crystal; system; theory; remark; result
the aqueous oxidation of the Si-Si bond of SiH2(SiH3)-SiH3 (a cluster model of silicon) by H2O2; 2 further explicit waters, etchant at 1 mol/L, multistep oxidation; LC-ωPBE-D3(BJ)/SMD//B3LYP-D4; this method missed its lab check; "free energy of activation ΔG_act (25 °C, max. rise from reactants or any prior minimum) 130.7 kJ/mol; log10 of the pseudo-first-order Eyring rate constant per bond in s⁻¹ at 25 °C and 1 mol/L etchant -10.1"
acidic In–P hydrolysis (cluster: In(OH)2(H2O)-PH2, model for: InP, etchant: aq. H3O⁺); 2 additional explicit water molecules, 1 M etchant, hydrolysis; DLPNO-CCSD(T)/CBS//B3LYP-D4 plus ωB97M-V/SMD solvation; "this method missed its lab check; the metal has fewer neighbors than in many solids, so may react far more easily than its film; the metal may hold too few waters; ωB97M-V's barriers on metals are below measured ones"; "free energy of activation ΔG_act (25 °C, max. rise from reactants or any prior minimum) 89.3 kJ/mol; log10 of the pseudo-first-order Eyring rate constant per bond in s⁻¹ at 25 °C and 1 mol/L etchant -2.9"
breaking of the Si-N bond by F⁻(aq) in silicon nitride modeled as the cluster Si(NH2)3-NH2; 1 M etchant, no further explicit water, associative path; r2SCAN-D4/SMD//B3LYP-D4; "this method missed its lab check; with so few waters the barrier may be far off; ωB97M-V's Si-N barriers are far below those from measured etch rates"; "free energy of activation ΔG_act (25 °C, max. rise from reactants or any prior minimum) 97.5 kJ/mol; log10 of the pseudo-first-order Eyring rate constant per bond in s⁻¹ at 25 °C and 1 mol/L etchant -4.3"
splitting of the Si–Si bond of the SiGe model cluster Si(OH)3-Si(GeH3)3 in water with HF2⁻ as the etching species; 3 extra explicit H2O, [etchant] = 1 M, associative pathway; LC-ωPBE-D3(BJ)/SMD//B3LYP-D4; this method missed its lab check; "free energy of activation ΔG_act (25 °C, max. rise from reactants or any prior minimum) 59.6 kJ/mol; log10 of the pseudo-first-order Eyring rate constant per bond in s⁻¹ at 25 °C and 1 mol/L etchant 2.3"
Si–Sn bond oxidation in SiH2(OH)-SnH3 (SiGeSn model cluster) by aqueous HO2⁻; reactants plus 3 explicit H2O, etchant conc. 1 M, multistep oxidative route; ωB97M-V/C-PCM//B3LYP-D4; this method missed its lab check; "free energy of activation ΔG_act (25 °C, max. rise from reactants or any prior minimum) 31.3 kJ/mol; log10 of the pseudo-first-order Eyring rate constant per bond in s⁻¹ at 25 °C and 1 mol/L etchant 7.3"
cleavage of the Sc–O bond by HF in water for the ScF2(H2O)-OSc(OH)2(H2O) cluster model of Sc2O3; microsolvated by 3 extra waters, 1 mol/L etchant, metal binds the entering ligand first; ωB97M-V/C-PCM//B3LYP-D4; "this method missed its lab check; the metal has fewer neighbors than in many solids, so may react far more easily than its film; the metal may hold too few waters; ωB97M-V's barriers on metals are below measured ones; forms with a further bridge, which can be much lower, were left out"; "free energy of activation ΔG_act (25 °C, max. rise from reactants or any prior minimum) 49.3 kJ/mol; log10 of the pseudo-first-order Eyring rate constant per bond in s⁻¹ at 25 °C and 1 mol/L etchant 4.2"
Si-Si bond cleavage in Si(SiH3)F2-SiH3 (a cluster model of silicon) by OH⁻ in aqueous solution; microsolvated with 1 extra explicit H₂O, c(etchant) = 1 mol L⁻¹, associative mechanism, an alternative to the lowest path found; DLPNO-CCSD(T)/CBS//B3LYP-D4 plus ωB97M-V/SMD solvation; "this method missed its lab check; rough, as a constrained structure stands in for a saddle; with so few waters the barrier may be far off"; free energy of activation ΔG_act (25 °C, max. rise from reactants or any prior minimum) 44.0 kJ/mol
aqueous cleavage of the Si-O bond of SiH2(SiH3)-OH (a cluster model of silicon) by water (helped by H3PO4); 3 extra explicit H2O, [etchant] = 1 M, associative pathway; ωB97M-V/C-PCM//B3LYP-D4; this method missed its lab check; "free energy of activation ΔG_act (25 °C, max. rise from reactants or any prior minimum) 70.7 kJ/mol; log10 of the pseudo-first-order Eyring rate constant per bond in s⁻¹ at 25 °C and 1 mol/L etchant 0.4"
aqueous oxidation of the Ge-Ge bond of Ge(OH)2-Ge on an edge of a ten-atom cage cut from germanium and capped with H, as on a (100) face (a cluster model of germanium) by H2O2; alternative path (not the lowest found) via multi-step oxidation, 3 extra explicit waters, 1 M etchant; PBE0-D3(BJ)/SMD//B3LYP-D4; "this method missed its lab check; ωB97M-V's barriers for Ge and SiGe are far above those from measured etch rates"; free energy of activation ΔG_act (25 °C, max. rise from reactants or any prior minimum) 124.0 kJ/mol
HF2⁻-induced splitting of the Ti–N bond in the oxidized titanium nitride surface model TiF3-NHTi(OH)3 under aqueous conditions; explicit solvation by 3 extra H2O, etchant conc. 1 M, alternate mechanism to the lowest found, via initial addition of the new ligand to the metal; r2SCAN-D4/SMD//B3LYP-D4; "this method missed its lab check; rough, as a constrained structure stands in for a saddle; the metal has fewer neighbors than in many solids, so may react far more easily than its film; the metal may hold too few waters; ωB97M-V's barriers on metals are below measured ones; forms with a further bridge, which can be much lower, were left out"; free energy of activation ΔG_act (25 °C, max. rise from reactants or any prior minimum) 48.9 kJ/mol
reaction of HF2⁻(aq) with the low-k SiOCH model cluster Si(CH3)F2-OSiH3 that cleaves the Si–O bond; associative alternative to the lowest reaction path identified, at 1 M etchant with 3 more explicit waters; ωB97M-V/SMD//B3LYP-D4; "this method missed its lab check; the vibrations don't confirm a saddle"; free energy of activation ΔG_act (25 °C, max. rise from reactants or any prior minimum) 50.3 kJ/mol
aqueous hydrolysis of the silicon–nitrogen bond by H2O in silicon nitride modeled as the Si(OH)3-NHSiH3 cluster; neat H₂O, associative path, 2 added explicit H₂O; LC-ωPBE-D3(BJ)/SMD//B3LYP-D4; "this method missed its lab check; ωB97M-V's Si-N barriers are far below those from measured etch rates"; "free energy of activation ΔG_act (25 °C, max. rise from reactants or any prior minimum) 88.6 kJ/mol; base-10 logarithm of the per-bond Eyring rate (s⁻¹) in neat water at 25 °C -2.7"
the aqueous cleavage of the Si-N bond of Si(NHSiH3)2(NH2)-NH2 (a cluster model of silicon nitride) by OH⁻ with N(CH3)4⁺; 3 further explicit waters, etchant at 1 mol/L, its parts already together, associative path; ωB97M-V/C-PCM//B3LYP-D4; "this method missed its lab check; ωB97M-V's Si-N barriers are far below those from measured etch rates"; "free energy of activation ΔG_act (25 °C, max. rise from reactants or any prior minimum) 51.7 kJ/mol; per-bond log10 TST rate (rate in s⁻¹) for 1 M preassociated etchant at T = 25 °C 3.7"
the aqueous cleavage of the Si-Ge bond of Si(GeH3)3-GeH3 (a cluster model of SiGe) by HF2⁻ with NH4⁺; 3 further explicit waters, etchant at 1 mol/L, its parts already together, an alternative to the lowest path found, associative path; LC-ωPBE-D3(BJ)/SMD//B3LYP-D4; "this method missed its lab check; ωB97M-V's barriers for Ge and SiGe are far above those from measured etch rates"; free energy of activation ΔG_act (25 °C, max. rise from reactants or any prior minimum) 132.5 kJ/mol
the aqueous cleavage of the Ge-O bond of GeF3-OSi(OH)3 (a cluster model of a silicate of Ge) by F⁻; 3 further explicit waters, etchant at 1 mol/L, associative path; LC-ωPBE-D3(BJ)/SMD//B3LYP-D4; this method missed its lab check; "free energy of activation ΔG_act (25 °C, max. rise from reactants or any prior minimum) 38.3 kJ/mol; log10 of the pseudo-first-order Eyring rate constant per bond in s⁻¹ at 25 °C and 1 mol/L etchant 6.1"
the aqueous oxidation of the Si-Si bond of Si(SiH3)3-SiH3 (a cluster model of silicon) by H2O2 with HCl; 3 further explicit waters, etchant at 1 mol/L, its parts already together, one-step oxidation; LC-ωPBE-D3(BJ)/SMD//B3LYP-D4; this method missed its lab check; "free energy of activation ΔG_act (25 °C, max. rise from reactants or any prior minimum) 144.7 kJ/mol; per-bond log10 TST rate (rate in s⁻¹) for 1 M preassociated etchant at T = 25 °C -12.6"
Si–Ge bond cleavage in SiH(GeH3)2-GeH3 (a cluster model of SiGe) by NH2O⁻ in aqueous solution; 3 extra explicit H2O, [etchant] = 1 M, associative pathway; ωB97M-V/SMD//B3LYP-D4; "this method missed its lab check; ωB97M-V's barriers for Ge and SiGe are far above those from measured etch rates"; "free energy of activation ΔG_act (25 °C, max. rise from reactants or any prior minimum) 61.3 kJ/mol; log10 of the pseudo-first-order Eyring rate constant per bond in s⁻¹ at 25 °C and 1 mol/L etchant 2.1; log_10 of the per-bond second-order Eyring rate constant (M⁻¹ s⁻¹) at 25 °C in the dilute limit 2.1"
H3PO4-aided breaking of the Si-Si bond by H2O under aqueous conditions in silicon modeled as the cluster SiHF2-SiH3; associative alternative to the lowest reaction path identified, at 1 M etchant with 3 more explicit waters; ωB97M-V/C-PCM//B3LYP-D4; this method missed its lab check; free energy of activation ΔG_act (25 °C, max. rise from reactants or any prior minimum) 121.2 kJ/mol
aqueous cleavage of the Si-As bond of SiH2(OH)-AsH2 (a cluster model of arsenic-doped silicon) by HF2⁻ with NH4⁺; associative mechanism, 3 additional explicit waters, preformed etchant complex at 1 mol/L; LC-ωPBE-D3(BJ)/SMD//B3LYP-D4; this method missed its lab check; "free energy of activation ΔG_act (25 °C, max. rise from reactants or any prior minimum) 50.7 kJ/mol; per-bond log10 TST rate (rate in s⁻¹) for 1 M preassociated etchant at T = 25 °C 3.9"
breaking of the In–O bond in the In2O3 model compound In(OH)2(H2O)-OIn(OH)2(H2O) by ethanoic acid under aqueous conditions; microsolvated by 3 extra waters, 1 mol/L etchant, metal binds the entering ligand first; ωB97M-V/SMD//B3LYP-D4; "this method missed its lab check; the metal has fewer neighbors than in many solids, so may react far more easily than its film; the metal may hold too few waters; ωB97M-V's barriers on metals are below measured ones; forms with a further bridge, which can be much lower, were left out"; "free energy of activation ΔG_act (25 °C, max. rise from reactants or any prior minimum) 37.8 kJ/mol; log10 of the pseudo-first-order Eyring rate constant per bond in s⁻¹ at 25 °C and 1 mol/L etchant 6.2"
the aqueous cleavage of the Si-Si bond of SiH(OSiH3)(SiH3)-SiH3 (a cluster model of silicon's native oxide) by acid hydrolysis with H3O⁺; 3 further explicit waters, etchant at 1 mol/L, direct path with no adduct; ωB97M-V/SMD//B3LYP-D4; "this method missed its lab check; probably too high, as the hydronium must stay beside the bond"; "free energy of activation ΔG_act (25 °C, max. rise from reactants or any prior minimum) 163.1 kJ/mol; log10 of the pseudo-first-order Eyring rate constant per bond in s⁻¹ at 25 °C and 1 mol/L etchant -15.8; log_10 of the per-bond second-order Eyring rate constant (M⁻¹ s⁻¹) at 25 °C in the dilute limit -15.8"
cleavage of the Si-N bond in Si(OH)F2-NHSiH3 (Si3N4 cluster model) by aqueous HF in the presence of H3PO4; 1 M pre-complexed etchant, +3 explicit H2O, associative route, alternative to the lowest route found; r2SCAN-D4/SMD//B3LYP-D4; "this method missed its lab check; rough, as a constrained structure stands in for a saddle; ωB97M-V's Si-N barriers are far below those from measured etch rates"; free energy of activation ΔG_act (25 °C, max. rise from reactants or any prior minimum) 40.5 kJ/mol
aqueous cleavage of the Si-Si bond of SiF-Si under the dimer of a nine-atom cage cut from Si(100) and capped with H (a cluster model of silicon) by water; pure water, 3 explicit water molecules added, associative alternative to the lowest pathway identified; LC-ωPBE-D3(BJ)/SMD//B3LYP-D4; "this method missed its lab check; rough, as a constrained structure stands in for a saddle"; free energy of activation ΔG_act (25 °C, max. rise from reactants or any prior minimum) 102.6 kJ/mol
the aqueous oxidation of the Si-Ge bond of SiH2(OH)-GeH3 (a cluster model of SiGe) by peracetic acid with HF; 3 further explicit waters, etchant at 1 mol/L, its parts already together, an alternative to the lowest path found, multistep oxidation; ωB97M-V/SMD//B3LYP-D4; "this method missed its lab check; ωB97M-V's barriers for Ge and SiGe are far above those from measured etch rates"; free energy of activation ΔG_act (25 °C, max. rise from reactants or any prior minimum) 94.5 kJ/mol
the aqueous cleavage of the Si-O bond of SiF3-OSiH3 (a cluster model of SiO2) by HF; 6 further explicit waters, etchant at 1 mol/L, associative path; PBE0-D3(BJ)/SMD//B3LYP-D4; "this method missed its lab check; rough, as its top isn't a saddle"; "free energy of activation ΔG_act (25 °C, max. rise from reactants or any prior minimum) 34.6 kJ/mol; log10 of the pseudo-first-order Eyring rate constant per bond in s⁻¹ at 25 °C and 1 mol/L etchant 6.7"
Si-O bond cleavage in Si(OH)3-OH by HF in aqueous solution; 4 extra explicit H2O, [etchant] = 1 M, associative pathway; ωB97M-V/C-PCM//B3LYP-D4; this method missed its lab check; "free energy of activation ΔG_act (25 °C, max. rise from reactants or any prior minimum) 68.0 kJ/mol; log10 of the pseudo-first-order Eyring rate constant per bond in s⁻¹ at 25 °C and 1 mol/L etchant 0.9"
the aqueous cleavage of the Ti-O bond of TiF3-OSi(OH)3 (a cluster model of a silicate of Ti) by HF2⁻; 3 further explicit waters, etchant at 1 mol/L, a path on which the metal first binds the new group; r2SCAN-D4/SMD//B3LYP-D4; "this method missed its lab check; the metal has fewer neighbors than in many solids, so may react far more easily than its film; the metal may hold too few waters; ωB97M-V's barriers on metals are below measured ones; forms with a further bridge, which can be much lower, were left out"; "free energy of activation ΔG_act (25 °C, max. rise from reactants or any prior minimum) 32.5 kJ/mol; log10 of the pseudo-first-order Eyring rate constant per bond in s⁻¹ at 25 °C and 1 mol/L etchant 7.1"
cleavage of the Sn–O bond by aqueous F⁻ in the Sn(OH)3-OSn(OH)3 cluster model of SnO2; microsolvated by 4 extra waters, 1 mol/L etchant, metal binds the entering ligand first; r2SCAN-D4/SMD//B3LYP-D4; "this method missed its lab check; the metal has fewer neighbors than in many solids, so may react far more easily than its film; the metal may hold too few waters; ωB97M-V's barriers on metals are below measured ones; forms with a further bridge, which can be much lower, were left out"; "free energy of activation ΔG_act (25 °C, max. rise from reactants or any prior minimum) 56.1 kJ/mol; log10 of the pseudo-first-order Eyring rate constant per bond in s⁻¹ at 25 °C and 1 mol/L etchant 3.0"
the aqueous cleavage of the In-O bond of In(OH)2(H2O)-OGa(OH)2(H2O) (a cluster model of an oxide of In, Ga, Zn or Sn, such as IGZO or ITO) by HF with H3O⁺; 3 further explicit waters, etchant at 1 mol/L, its parts already together, a path on which the metal first binds the new group; ωB97M-V/C-PCM//B3LYP-D4; "this method missed its lab check; the metal has fewer neighbors than in many solids, so may react far more easily than its film; the metal may hold too few waters; ωB97M-V's barriers on metals are below measured ones; forms with a further bridge, which can be much lower, were left out"; "free energy of activation ΔG_act (25 °C, max. rise from reactants or any prior minimum) 42.1 kJ/mol; per-bond log10 TST rate (rate in s⁻¹) for 1 M preassociated etchant at T = 25 °C 5.4"
Si-Si bond cleavage in SiH(SiH3)2-SiH3 (a cluster model of silicon) by OH⁻ in aqueous solution; 1 M etchant, no further explicit water, associative path; r2SCAN-D4/SMD//B3LYP-D4; "this method missed its lab check; with so few waters the barrier may be far off"; "free energy of activation ΔG_act (25 °C, max. rise from reactants or any prior minimum) 28.2 kJ/mol; log10 of the pseudo-first-order Eyring rate constant per bond in s⁻¹ at 25 °C and 1 mol/L etchant 7.9"
reaction of Si(OH)2F-OH with the H2F3⁻ ion in water that breaks the Si-O bond; 3 extra explicit H2O, [etchant] = 1 M, associative pathway; ωB97M-V/SMD//B3LYP-D4; this method missed its lab check; "free energy of activation ΔG_act (25 °C, max. rise from reactants or any prior minimum) 28.9 kJ/mol; log10 of the pseudo-first-order Eyring rate constant per bond in s⁻¹ at 25 °C and 1 mol/L etchant 7.7; log_10 of the per-bond second-order Eyring rate constant (M⁻¹ s⁻¹) at 25 °C in the dilute limit 7.7"
the aqueous cleavage of the Si-O bond of Si(OSiH3)(OH)F-OSiH3 (a cluster model of SiO2) by HO2⁻ (keeping its O-O bond); 3 further explicit waters, etchant at 1 mol/L, associative path; ωB97M-V/SMD//B3LYP-D4; this method missed its lab check; "free energy of activation ΔG_act (25 °C, max. rise from reactants or any prior minimum) 67.7 kJ/mol; log10 of the pseudo-first-order Eyring rate constant per bond in s⁻¹ at 25 °C and 1 mol/L etchant 0.9; log_10 of the per-bond second-order Eyring rate constant (M⁻¹ s⁻¹) at 25 °C in the dilute limit 5.8"